DFT results

At the r²SCAN level, BeCdSe2 (P-4m2) (remark: without LO-TO splitting) shows a highest zone-center phonon of 488 cm⁻¹.